DFT results

AM05 run on YAlGeO5 (space group Pbam), Si substituting for Ge, 1 in 4 (remark: doubtful: it includes the strain energy of another functional's geometry) finished: substitution energy E_sub = -2.93 eV
mBEEF run on tetragonal Au₄HfSc (space group P4/mmm) (remark: doubtful: it includes the strain energy of another functional's geometry) finished: E_form = -0.86 eV atom⁻¹
DFT (PBEsol) run on (11-20)-oriented NiAs-type NbS surface, film thickness 6.5 Å finished: D(E) averaged from about 0.2 eV below to about 0.2 eV above EF = 0.770 states/eV per atom
HISS+SOC run on (110)-oriented tetragonal PdTa₅ surface (space group P4/mmm), film thickness 9.3 Å (remark: doubtful: it includes the strain energy of another functional's geometry) finished: surface energy σ = 2.75 J m-2
r2SCAN meta-GGA run on triclinic GaAl₃La₄O₁₂ (space group P-1) finished: static relative permittivity = 27.0
HISS run on rhombohedral CrS₂ (space group R3m), 2D slab, 3 layers thick (remark: doubtful) finished: mh* (harmonic average over directions) = 0.508 m0
DFT-LDA run on hexagonal Cu₃Ti₄ (space group P6/mmm) finished: E_form = -0.10 eV atom⁻¹
HSE06 hybrid DFT run on NiAu5In4 (space group C2/m), (110) surface, 11.8 Å film (remark: doubtful: it includes the strain energy of another functional's geometry) finished: surface energy σ = 0.73 J m-2
r2SCAN meta-GGA run on monoclinic KPO₂H₂ (space group C2/c), neutral vacancy on the H sublattice, 24-atom supercell, elemental reference states finished: formation energy E_f = 1.44 eV
DFT (PBEsol) run on tetragonal Zn₄S₃Te (space group I-42m) finished: ρ = 4.771 g/cm3, mean nearest-neighbour distance = 2.361 Å, lattice parameter a = 5.535 Å, c-axis length = 11.03 Å, average distance from S to its 4 nearest neighbors = 2.342 Å
DFT (PBEsol) run on orthorhombic Y₃Si₄ (space group Cmcm), neutral vacancy on the Si sublattice (next to 2 Si), 28-site supercell, μ_Si at the Si-rich limit finished: formation energy E_f = 2.37 eV
HSEsol+SOC run on InGa2Te3 (space group Cm), sheet, 2 layers finished: calculated Eg = 1.74 eV